* Bi2SbTe4 (space group R-3m, rhombohedral): r2SCAN+rVV10 formation energy per atom -0.14 eV/atom
* PtHfO4 (space group Pmn2_1, orthorhombic): r2SCAN meta-GGA incompressibility 224 GPa
* Rb3NaCuSiAs3 (space group P-6, hexagonal): r2SCAN+rVV10 ρ 3.81 g/cm3, formation energy with respect to competing phases 80 meV atom⁻¹, cohesive energy of the solid 2.86 eV/atom
* Mg4Ti5N9 (space group C2/m, monoclinic), start: r²SCAN: G0W0 from r2SCAN Fermi-level renormalisation factor Z from single-shot GW on r²SCAN 0.64, G0W0/r2SCAN relative band narrowing at EF -3 %, G0W0 occupied bandwidth (r2SCAN starting point) 7.71 eV
* Ta4ZnGaC (space group F-43m): r2SCAN meta-GGA atomic volume 14.8 Å3/atom
* ZnGeP2 (space group Pna21), (110) surface: r2SCAN meta-GGA surface energy γ 0.80 J/m²
* Mg3Sb4Si(BF4)4F18 (space group R3): r2SCAN+rVV10 net magnetic moment μ 0.00 μ_B/atom
* In3AlP4 (space group I-42m, tetragonal): r2SCAN meta-GGA atomic volume 24.3 Å3/atom
* ScAsSe3 (space group Pnma, orthorhombic): r2SCAN+rVV10 atomic volume 24.8 Å3/atom
* Ni2Te3O8 (space group P1, triclinic): r2SCAN+U ρ 5.48 g/cm3
* GdAu3O6 (space group P-1, triclinic): HSE06, on the structure from r2SCAN, of the electrons alone, at long wavelengths optical birefringence from the HSE06 hybrid functional 0.295, refractive index from the HSE06 hybrid functional 2.402
* V3BeN (space group Cmcm, orthorhombic): r2SCAN meta-GGA formation energy per atom -0.75 eV/atom
* PbZrO3 (space group P4/nmm, tetragonal): HSE06 hybrid DFT net magnetic moment μ 0.00 μ_B/atom
* HfTi2N3 (space group P-3m1, trigonal), double counting: following, bands: r2scan, kelvin: 600, wavelength: 633: r2SCAN+DMFT at 600 K with no U on the anions, paramagnetic, from the conductivity under 0.5 eV ħω_p (DMFT, σ(ω) integrated from 0 to 0.5 eV) 7.07 eV
* Cu3Ta7O19 (space group C2): r2SCAN+U ρ 8.48 g/cm3, formation energy with respect to competing phases 17 meV atom⁻¹
* AgGa2Si2As5 (space group P2_1, monoclinic): Boltzmann equation in r2SCAN ratio of coherence conductivity κc to total lattice thermal conductivity κL at 300 K (BTE with the r2SCAN functional) 1.27 %, lattice thermal conductivity anisotropy ratio κ_max/κ_min at 300 K (BTE, r2SCAN) 1.24, lattice contribution to the thermal conductivity along the least conducting axis at 300 K, calculated by solving the BTE with the r²SCAN functional 7.93 W/mK, r2SCAN Boltzmann-equation mean phonon linewidth relative to frequency at 300 K 0.74 %, BTE-calculated mean phonon thermal conductivity κph at 300 K using the r²SCAN functional 8.59 W/mK, average lattice thermal conductivity at 300 K for a grain size of 50 nm (r2SCAN) 2.1 W/mK
* LiGa2Al3O8 (space group P4_332, cubic), (100) surface plane: r2SCAN meta-GGA (remark: may be polar) surface energy γ 2.34 J/m²
* BiNiO3 (space group P-1, triclinic), temperature: 300: Boltzmann equation in r2SCAN+U mean fractional linewidth ⟨Γ/ω⟩ at T = 300 K from the r2SCAN+U phonon Boltzmann equation 2.75 %, wave-like tunneling fraction of the lattice thermal conductivity at 300 K from the Boltzmann transport equation with r2SCAN+U 12.19 %
* Be8GeSi2As2Se7 (space group Pmn2_1, orthorhombic): r2SCAN meta-GGA atomic volume 18.0 Å3/atom
* CsRu(CN)3 (space group R3m, rhombohedral): r2SCAN+rVV10 theoretical smallest direct band-gap energy Eg,dir 2.80 eV
* Ba4Sr7GaSb9 (space group Iba2, orthorhombic): r2SCAN+rVV10 net magnetic moment μ 0.00 μ_B/atom
* MnCN2 (space group I-42d, tetragonal): r2SCAN meta-GGA atomic volume 7.9 Å3/atom
* KBa3Hf2Nb2O12 (space group P-4m2): r2SCAN meta-GGA ρ 7.06 g/cm3, formation energy with respect to competing phases 19 meV atom⁻¹, cohesive energy of the solid 6.63 eV/atom, D(EF) 0.20 per eV per atom
* AgCd2Te2I (space group Cmc2_1, orthorhombic): r2SCAN meta-GGA ρ 5.58 g/cm3, formation energy with respect to competing phases 15 meV atom⁻¹, cohesive energy of the solid 2.28 eV/atom
* wurtzite AlSb: r2SCAN meta-GGA net magnetic moment μ 0.00 μ_B/atom
* SrLa7Ni4Se8S8 (space group Cm, monoclinic): r2SCAN meta-GGA atomic volume 22.8 Å3/atom
* W2Se3S (space group R3m, rhombohedral): r2SCAN+rVV10 incompressibility 54 GPa
* Ta3Mo4Sb (space group R3, rhombohedral): r2SCAN meta-GGA formation energy per atom -0.03 eV/atom
* Te2Se (space group C2, monoclinic): r2SCAN meta-GGA theoretical energy band gap 0.76 eV
* NaBa3Hf2Nb2O12 (space group P-4m2, tetragonal): r2SCAN meta-GGA incompressibility 180 GPa
* HgAs2 (space group P4_32_12, tetragonal), temperature: 600, bands: hse06, carriers: electrons, doping: 19: perturbation theory (r2SCAN) ε_inf specified in the AMSET settings 14.4
* FeCoB2 (space group I-4m2): r2SCAN meta-GGA ρ 7.22 g/cm3, formation energy with respect to competing phases 7 meV atom⁻¹, cohesive energy of the solid 5.71 eV/atom, D(EF) 0.26 per eV per atom